[DFT-HSE06] Ru6RhAl7 (P4/mmm, no. 123): DOS near E_F (about ±0.4 eV) = 0.532 states/eV per atom
[MGGAC] Mg4Au3Ge (C2/m, no. 12): DOS near E_F (about ±0.4 eV) = 0.260 states/eV per atom
[r²SCAN+rVV10] VSnS2Se2 (P-3m1), Cr substituting for V, 1 in 4: DOS near E_F (about ±0.4 eV) = 0.303 states/eV per atom, spin polarization around the Fermi energy = 71.86 %, total magnetization of the cell = 5.305 μB, maximum local spin moment = 2.906 μB
[DFT-PBEsol] dizirconium silicide (Zr2Si) (I4/mcm, no. 140), Ba replacing Zr (Ba_Zr), 1 of 16 replaced: DOS near E_F (about ±0.4 eV) = 0.693 states/eV per atom
[DFT (LDA)] Ta2Co3Ni3Al4 (I4/mmm, no. 139): DOS near E_F (about ±0.4 eV) = 0.669 states/eV per atom
[DFT-PBEsol] YSc2Zn (P4mm, no. 99), neutral missing Sc atom (v_Sc) (4-fold site), 32-atom simulation cell: DOS near E_F (about ±0.4 eV) = 1.358 states/eV per atom
[r²SCAN+SOC] Au13Ag3 (Amm2, no. 38) (remark: doubtful): DOS near E_F (about ±0.4 eV) = 0.268 states/eV per atom
[DFT (LDA)] PdIn2 (I4/mcm, no. 140): DOS near E_F (about ±0.4 eV) = 0.422 states/eV per atom